Computed values

aqueous [Hf(C3H2O4)2(OH)(H2O)2]⁻ ion, pentagonal bipyramidal, singlet, ligand bound by 4 carboxyl O; ligand, in any protonation state: malonate by B3LYP-D4/C-PCM with no outer waters -> internuclear distance between the most positively charged H and the O bonded to it 0.971 Å, zero-point energy (ZPE) 445.3 kJ mol⁻¹, CN(Hf) 7